| crystal | space group | case | functional | remark | result |
|---|---|---|---|---|---|
| 4H-SiC | P63mc | Ga on Si's site next to a vacancy of C, 4H polytype, charge -1, on the C site with 4 Si at 1.89 Å and the Si site with 4 C at 1.89 to 1.90 Å | r2SCAN | the vacancy's electrons may be shared out unevenly | average partial charge from Bader analysis of 2 silicon atoms 3.2 Å away from the defect center 2.78 e; Bader effective charge of an individual Si atom at a distance of 3.3 Å from the defect center 2.78 e; average partial charge from Bader analysis of 2 carbon atoms 3.3 Å away from the defect center -2.79 e; Bader effective charge of an individual Si atom at a distance of 3.7 Å from the defect center 2.78 e; Bader effective charge of an individual C atom at a distance of 3.7 Å from the defect center -2.71 e; Bader effective charge of an individual C atom at a distance of 3.9 Å from the defect center -2.77 e |
| Ta₄N₃ | I4/mmm | interstitial Si (Siᵢ) diffusion, defect rock salt, vacancies ordered | r2SCAN | - | Bader charge of Si in the lowest-energy configuration -0.91 e; magnetic moment of Si in the lowest-energy state 0 μB; relaxation volume in the lowest-energy state 13.8 Å3; d_min(Si-Ta) in the lowest-energy configuration 2.34 Å; d_min(Si-N) in the lowest-energy configuration 3.03 Å |
| bare zinc-blende ZnS(110) | - | Si atom (in Cl3Si; bonded to 3 Cl, and to S of the surface) of reacted SiCl4 (split into Cl3Si (on S and Zn) and Cl (on Zn)), adsorbate coverage of 0.82 per nm² | r2SCAN on r2SCAN+rVV10 geometries | other products may be lower | ground-state Bader charge of Si 2.78 e; Q_Bader of Si (final state, incl. core-hole charge) 1.90 e; Bader electrons gained by the adsorbate upon core-hole creation (overestimates the charge transfer) 0.89 |
| H/Si₀.₅Ge₀.₅(100)-(2×1) with two H per dimer, one on each atom | - | Si atom (in Cl3Si; bonded to 3 Cl, and to Si of the surface) of the adsorbed product of the step Si-H* + SiCl4 → Si-SiCl3* + HCl, adsorbate coverage of 0.82 per nm² | r2SCAN on r2SCAN+rVV10 geometries | one random arrangement of the alloy; the product may have lower forms | ground-state Bader charge of Si 1.82 e; Q_Bader of Si (final state, incl. core-hole charge) 1.30 e; Bader electrons gained by the adsorbate upon core-hole creation (overestimates the charge transfer) 0.54 |
| zinc blende gallium(III) arsenide | - | Si atom occupying an As lattice site neighboring Li in an interstitial position (Si_As–Liᵢ), charge 0, atom: Si with 4 Ga at 2.38 to 2.42 Å and 1 Li at 2.46 Å, part of the defect | r2SCAN | - | ground-state Bader charge of Si -0.31 e |
| Si(100)-(2×1), with one H on each dimer atom | - | surface Si atom (bonded to 4 Si, and to Co of the adsorbate; 1.3 Å below the adsorbate-free surface's top heavy atom) beside the adsorbed product of the step Si-H* + CoCp(CO)2 → Si-Co(CO)2* + CpH, coverage 0.85 per nm² | r2SCAN on r2SCAN+rVV10 geometries | the product may have lower forms | ground-state Bader charge of Si -0.14 e; Q_Bader of Si (final state, incl. core-hole charge) -1.42 e |
| clean (0001) surface of hexagonal La₂O₃ | - | Si atom (bonded to N and 3 C; one of 2 alike) of intact adsorbed SiMe3(NHSiMe3), adsorbate coverage of 0.83 per nm² | r2SCAN on r2SCAN+rVV10 geometries | a little less sure, as it converged slowly | Q_Bader of Si (final state, incl. core-hole charge) 2.13 e; Bader electrons gained by the adsorbate upon core-hole creation (overestimates the charge transfer) 0.09 |
| clean β-Si₃N₄(101̄0) surface | - | Si atom (bonded to 3 C and N) of intact adsorbed SiMe3(NMe2), adsorbate coverage of 0.76 per nm² | r2SCAN on r2SCAN+rVV10 geometries | a bond of the surface opens | ground-state Bader charge of Si 2.81 e; Q_Bader of Si (final state, incl. core-hole charge) 1.93 e; Bader electrons gained by the adsorbate upon core-hole creation (overestimates the charge transfer) 0.12 |
| hydroxylated monoclinic HfO₂(1̄11) surface (2.3 terminal OH/nm², 2.3 bridging OH/nm²) | - | Si atom (bonded to 4 Br, and to 2 O of the surface) of intact adsorbed SiBr4, adsorbate coverage of 0.76 per nm² | r2SCAN on r2SCAN+rVV10 geometries | partly dissociated, with a bond stretched by over 18%; at best metastable, as a reacted form is lower | ground-state Bader charge of Si 2.74 e; Q_Bader of Si (final state, incl. core-hole charge) 2.03 e; Bader electrons gained by the adsorbate upon core-hole creation (overestimates the charge transfer) 0.43 |
| niobium(IV) carbide | Fm3̄m | Si diffusion by exchange with a vacancy, C-site substitutional–vacancy pair, vacancy also on the C site | r2SCAN | - | Bader charge of Si in the lowest-energy configuration -0.98 e; magnetic moment of Si in the lowest-energy state 0 μB; relaxation volume in the lowest-energy state 10.6 Å3; d_min(Si-Nb) in the lowest-energy configuration 2.38 Å |
| bare CoSi2(111), ending in a Si-Co-Si trilayer | - | surface Si atom (bonded to 3 Co and 2 Si, and to I of the adsorbate; 0.1 Å below the adsorbate-free surface's top heavy atom; one of 2 alike) beside intact adsorbed SiI4, coverage 0.91 per nm² | r2SCAN on r2SCAN+rVV10 geometries | at best metastable, as a reacted form is lower | ground-state Bader charge of Si 0.63 e; Q_Bader of Si (final state, incl. core-hole charge) -0.33 e |
| Mo₃Al | Pm3̄n | Si atom occupying a Mo lattice site (Si_Mo) | r2SCAN | - | Si Bader charge -0.67 e; Si magnetic moment 0 μB; V_rel -1.3 Å3; minimum Si-Mo distance 2.47 Å; minimum Si-Al distance 2.74 Å |
| molybdenum monophosphide | P6̄m2 | Si in an interstitial position (Siᵢ) | r2SCAN | - | Si Bader charge 1.16 e; Si magnetic moment 0 μB; V_rel 14.0 Å3; minimum Si-P distance 2.14 Å; minimum Si-Mo distance 2.48 Å |
| hafnium zirconate | Pc | Si atom occupying a Hf lattice site neighboring a Sr atom occupying a Hf lattice site (Si_Hf–Sr_Hf), polar orthorhombic phase, Hf and Zr in alternate (001) planes, charge -2, atom: Si with 4 O at 1.66 to 1.72 Å, part of the defect | r2SCAN | - | ground-state Bader charge of Si 3.16 e |
| bare cubic TaN(100), distorted | - | Si atom (bonded to 3 H and Si) of intact adsorbed Si2H6, coverage 0.65 per nm² | r2SCAN on r2SCAN+rVV10 geometries | the thin slab distorts; the surface is metastable, as it has a lower form; at best metastable, as a reacted form is lower | ground-state Bader charge of Si 1.96 e; Q_Bader of Si (final state, incl. core-hole charge) 0.72 e; Bader electrons gained by the adsorbate upon core-hole creation (overestimates the charge transfer) 0.71 |
| bare NiSi(010), in the setting Pnma, whose b is the shortest axis | - | surface Si atom (bonded to H, 4 Ni and Si; 0.2 Å above the adsorbate-free surface's top heavy atom) beside reacted BuSH (split into C4H9S (on Si) and H (on Si)), coverage 0.89 per nm² | r2SCAN on r2SCAN+rVV10 geometries | the thin slab distorts; the surface is metastable, as it has a lower form; other products may be lower | ground-state Bader charge of Si 0.96 e; Q_Bader of Si (final state, incl. core-hole charge) 0.03 e |
| niobium diboride | P6/mmm | Si atom occupying a B lattice site (Si_B) | r2SCAN | - | Si Bader charge 0.98 e; Si magnetic moment 0 μB; V_rel 8.7 Å3; minimum Si-B distance 1.94 Å; minimum Si-Nb distance 2.51 Å |
| hydroxyl-covered (0001) face of alpha-Al₂O₃ bearing 15.3 bridged OH groups per square nanometre | - | Si atom (in a molecule with no bond to the surface; bonded to O and 3 C) of intact adsorbed SiMe3(OMe), adsorbate coverage of 0.73 per nm² | r2SCAN on r2SCAN+rVV10 geometries | - | ground-state Bader charge of Si 2.91 e; Q_Bader of Si (final state, incl. core-hole charge) 2.21 e; Bader electrons gained by the adsorbate upon core-hole creation (overestimates the charge transfer) 0.06 |
| w-aluminium nitride | - | Si atom occupying an Al lattice site neighboring a Si atom occupying an Al lattice site (Si_Al–Si_Al), charge 0, atom: Si with 4 N at 1.71 to 1.80 Å, part of the defect | r2SCAN | - | ground-state Bader charge of Si 3.02 e |
| Ru(0001) with 1 ML of H in fcc sites | - | Si atom (in C8H22N2Si; bonded to H and 2 N, and to 2 Ru of the surface) of reacted SiH2(NHtBu)2 (turned into C8H23N2Si (with H from the slab, on Ru)), adsorbate coverage of 0.63 per nm² | r2SCAN on r2SCAN+rVV10 geometries | other products may be lower | ground-state Bader charge of Si 2.33 e; Q_Bader of Si (final state, incl. core-hole charge) 1.45 e; Bader electrons gained by the adsorbate upon core-hole creation (overestimates the charge transfer) 1.28 |
| bare Ta(110) | - | Si atom (in SiH; bonded to H, and to 4 Ta of the surface) of reacted SiH2Cl2 (split into SiH (on Ta), H (on Ta) and 2 × Cl (on Ta)), coverage 0.81 per nm² | r2SCAN on r2SCAN+rVV10 geometries | other products may be lower | ground-state Bader charge of Si -0.07 e; Q_Bader of Si (final state, incl. core-hole charge) -0.64 e; Bader electrons gained by the adsorbate upon core-hole creation (overestimates the charge transfer) 1.24 |